First-principles data

formula & space group & case & method & electron band mass [m_0] \\
\hline
triclinic Sb$_4$O$_2$S$_2$TeSe & P-1, triclinic & P-1 chemical order, 100% hetero-pairs & r2SCAN-L & 0.28 \\